DFT results

reaction Rh(CH2CHCHCH2)(Cp)* + H* → Rh(CH2CHCHCH2)* + CpH* on Rh(111) by harmonic transition-state theory on r2SCAN+rVV10//rev-vdW-DF2 (remark: the same calculation in rev-vdW-DF2 missed its lab check on barriers; the saddle is only one stage's, and another may be higher; a lower path, on which other bonds change too, may exist; DFT didn't follow the whole path; the slab's lower magnetic state isn't used) -> log10 of the forward rate constant in site⁻¹ s⁻¹ at 200 °C and unit coverages -5.4, log10 of the forward rate constant in site⁻¹ s⁻¹ at 300 °C and unit coverages -2.3, log10 of the forward rate constant in site⁻¹ s⁻¹ at 400 °C and unit coverages -0.1, base-10 logarithm of the per-site reverse rate constant in s⁻¹ at 300 °C and unit coverages -0.7